formula  space group  system  method  remark  result  measured
cubic diamond (C)  -  under uniaxial strain of +4.5% in the [001] direction, other dimensions fixed  DFT-PBE  without LO-TO splitting  highest zone-center phonon frequency 1244 cm-1  unstrained C (diamond, Fd-3m): highest zone-centre phonon = 1332 cm⁻¹ (single crystal, Raman)
WHf2SiO8  Pm, #6  -  DFT-PBEsol  -  calculated band gap 0.00 eV  -
Ga2AlSb3  Imm2, #44  uniaxially strained by +1% along [100]  DFT-PBE  -  lattice constant a 4.457 Å; lattice constant b 13.19 Å; lattice constant c 6.173 Å; density 4.866 g/cm³; mean distance to the nearest neighbour 2.691 Å; shortest distance from Al to its first shell of neighbours 2.699 Å  -
In5AsSb4  R3m, #160  -  PET-OMat-S (machine-learned potential)  -  lowest optical phonon at the zone centre (negative if imaginary) 20.32 cm⁻¹  -